Computed values

Within transition-state theory on optB88-vdW//r2SCAN+rVV10, the reaction N-H* + RuCpEt(CO)2 → N-RuEt(CO)2* + CpH (RuCpEt(CO)2 = dicarbonyl(cyclopentadienyl)(ethyl)ruthenium) at a full inhibitor layer of acetic acid (bound by AcOH + NH2* → C2H3O2* + NH3; 4.3 per nm²), less one molecule per cell, on a-Si$_3$N$_4$ with 4.3 NH$_2$/nm² and 4.3 NH/nm² (supercell area 1.16 nm², p$_{gas}$ = 10 Pa) (remark: not checked against measurements; its edge-sharing tetrahedra may be unusually reactive; one patch of a glass that a learned potential made; the slab has a lower form; with estimated vibrations) is found to have a log10 of the rate constant of the reaction from the adsorbed state in s⁻¹ (250 °C) of -9.5.